First-principles data

formula, symmetry, system, functional, "d_min(N–X) in bulk, X = any neighboring atom, charge state 0 [angstrom]", "Löwdin charge of N in the bulk, charge state 0 [e]", Hirshfeld moment on the N atom in the bulk crystal (q = 0) [μB], relaxation volume Ω_rel in the bulk for charge state 0 [Å^3]
CSi, P63mc, "interstitial nitrogen at an a-type threading edge dislocation (TED), 4H crystal, dislocation running along [0001], b = 1/3⟨11-20⟩, plane of glide (1-100), energetically preferred core of those found, line coverage of one defect per 10.1 Å", r2SCAN, 1.38, -0.73, 0.10, 11.4